Simulation summary

When La2NiPtN (space group P4/mmm, no. 123) is calculated with r2SCAN meta-GGA, the Fermi-level density of states g(E<sub>F</sub>) in the presence of SOC is 0.65 per eV per atom and the cohesive energy with SOC is 5.45 eV/atom.